Computed values

Q: What does DFT-r2SCAN give for CoMn2TaO6 (space group P1)?
A: The largest atomic moment is 3.97 μB, the magnetisation is 0.22 T and the lead of parallel spins over the best other order is -54 meV per magnetic atom.

Q: What does HSEsol give for W₄Cu₆S₁₁ (space group P3m1)?
A: The volume is 23 Å³ per atom.

Task: estimate the DFT-r2SCAN result for Sn₄Rh (space group C2/m).
Answer: calculated band gap 0.0 eV

Q: What does r2SCAN+rVV10 give for Cd₂Bi₂Se₅ (space group P-3m1)?
A: The magnetic moment is 0.0 μB per atom.

Q: What does vdW-DF3-opt2 give for IrAuS₂ (space group P2/c)?
A: The magnetic moment is 0.0 μB per atom.

Task: estimate the DFT-r2SCAN result for orthorhombic sodium fluoborate.
Answer: magnetic moment 0.0 μB per atom

Task: estimate the DFT-r2SCAN result for Sn₃PbCs₄ (space group Cc).
Answer: energy above competing phases 10 meV/atom

Q: What does DFT-r2SCAN give for Fe5InO9 (space group P321)?
A: The magnetic moment is 0.0 μB per atom.

Task: estimate the DFT-r2SCAN result for antifluorite Li2S (space group Fm-3m).
Answer: magnetic moment 0.0 μB per atom

Task: estimate the DFT-HSE06 result for MnK₂O₂ (space group Ibam).
Answer: formation energy -1.5 eV per atom

Task: estimate the r2SCAN+U result for potassium metagermanate (space group Cmc2₁).
Answer: magnetic moment 0.0 μB per atom

Q: What does the learned potential PET-OMat, at its own relaxed structure and not DFT's give for Pt₃TbGe₄ (space group R-3m)?
A: The volume in a learned potential, at its own relaxed structure is 19.06 Å³ per atom, the formation energy in a learned potential, at its own relaxed structures is -0.611 eV per atom and the energy above rivals in a learned potential, at its own relaxed structures is 76 meV per atom.